Computed values

Formula	Symmetry	Theory	Magnetic moment [μ_B/atom]
Cr2SbO6	P2_1	r2SCAN+U	0.56
TiVMn	Cmcm	r²SCAN	0.11
Li3BeH5	I4/mcm	r²SCAN	0.00
Li7SbS2	Immm	GGA-PBE	0.00
ScHf2Cl7	P312	r2SCAN+rVV10	0.00
ScPd6Be	P4/mmm	r²SCAN	0.00
PbBiO2Br	Cmcm	GGA-PBE	0.00
AlCrO3	R-3	GGA-PBE	0.00
AgZrCl7	C2/m	r2SCAN+rVV10	0.00
SrBePH	P4/nmm	r²SCAN	0.00
P3NF6	P6_3/m	r2SCAN+D4	0.00
VCoB8	P2_12_12	GGA-PBE	0.00